Simulation summary

C₈NbTa₇ [R3̄m, #166]
functional: r²SCAN
DOS near EF (about ±0.4 eV): 0.304 states/eV per atom

B4As3P [P63mc]
functional: r2SCAN+D4
computed bandgap: 1.17 eV